Simulation summary

Formula	Symmetry	Method	Polycrystalline longitudinal elastic wave velocity vl [km s⁻¹]	Transverse wave speed cT in a polycrystalline solid [km s⁻¹]	Elastic Debye temperature θD [K]
RbK₂P	Fm3̄m	PET-MAD-S 1.6 (machine-learned potential)	3.285	1.635	172.3